Calculated properties

compound, space group, case, observed, method, remark, electron effective mass [m_e]
chalcopyrite MgGeAs2, -, external pressure of 0.5 GPa, -, WC, -, 0.06
Ga4AlBP4Sb2, Cm, at the lattice parameters of Ga4AlBAs4Sb2, -, DFT-PBEsol, -, 0.07
Na2LiWO3Br3, R3, -, -, DFT-r2SCAN, -, 1.64
Ge2Bi2Se5, -, "two-dimensional (2D) nanosheet, +0.5% in-plane biaxial strain", -, mTASK, -, 0.15
C2As2F12N2Te4, P2_1/c, -, -, HSE06+D3, doubtful, 3.64
CI2Se4, Pna2_1, external pressure of 2 GPa, -, DFT (LDA), -, 0.34
Li3Hg2In3Se8, P-4, -, -, DFT-r2SCAN, -, 0.16
Ca4HfZr3S12, Pm, -, -, DFT-r2SCAN, -, 0.58
BaSiV2O8, P-3m1, -, -, TASK, -, 3.06
AgNaMnTe2, F222, -, -, DFT-PBEsol, doubtful, 1.90
CaBi2O6, P-31m, -, -, WC, -, 0.29
C2F3N, P2_1/c, external pressure of 1.5 GPa, -, rVV10, -, 2.65
LaLuCl2Br4, C2, -, -, DFT-r2SCAN, doubtful, 5.02
MnHfF6, R-3, -, -, DFT-r2SCAN, doubtful, 1.17
BiSBr, Pnma, at the lattice parameters of BiSI, -, r2SCAN+D4, -, 0.48
Si2CN4, Aea2, -0.5% uniaxial strain along [010], -, r2SCAN+rVV10, doubtful: the result may have an error that comes from the set-up or the analysis, 1.05
Sr3Nb2O8, R-3m, -, -, DFT-HSE06, -, 0.44
Sr4Hf3O10, I4/mmm, -, -, DFT-PBEsol, -, 0.48
Bi2Ge2O7, Fd-3m, uniaxially strained by +2.4% along [001], -, DFT-PBEsol, -, 0.57
NaBa4Ta3O12, Im-3m, -, -, DFT-HSE06, -, 0.77
C6H5I2N, P2_12_12_1, -, -, rVV10, doubtful, 2.01
CaO, Pm-3m, at 6 GPa, "CaO (phase not stated) at ambient pressure: electron mass 0.68 m_e (700 to 800 K, polaron, Hall mobility)", rSCAN, -, 0.59
SrPO3, I4/mmm, -, -, DFT-PBEsol, -, 0.33
Sr4SO3, P-43m, -, -, MS-B86bl, -, 0.44